* NiAs-type vanadium monosulfide (space group P63/mmc): MS2 density of states N(E) averaged over approximately EF ± 0.2 eV 0.803 states/eV per atom, ⟨vF⟩ 3.425 10⁵ m/s